Computed values

spinel V3O4, -1.2% equibiaxial strain in (001) by MACE-MPA-0 (machine-learned potential) => strain-induced change in total energy 1.646 meV/atom, ⟨σ∥⟩ (tension positive) -1.907 GPa
Cs2Ni3P2I2 (Fmm2), at 2 GPa by MACE-MPA-0 (machine-learned potential) => mean atomic volume 28 Å^3/atom
Fe2ZnHgSb4 (P-3m1) by PBE => density of states within about 0.4 eV of the Fermi energy 0.787 states/eV per atom, near-EF spin polarization -48.50 %, maximum atom-resolved spin moment 1.295 μB
CdF2, two-dimensional (2D) nanosheet by PBE => calculated electronic band gap 3.8 eV